Calculated properties

Task: estimate the HSE12s result for L12 Fe<sub>3</sub>Pt (space group Pm-3m).
Answer: density of states within about 0.4 eV of the Fermi energy 0.678 states/eV per atom, spin polarisation of the electronic states near the Fermi level -64.95 % and maximum site-projected spin moment 3.516 μB
In the lab, Fe3Pt (Pm-3m) shows an ordered moment of 2.7 μB (Cu3Au type, for Fe, 4.2 K, atomically ordered).

Q: What does DFT-PBEsol give for Sr<sub>6</sub>IrPt (space group P-31c)?
A: The density of states within about 0.4 eV of the Fermi energy is 0.600 states/eV per atom.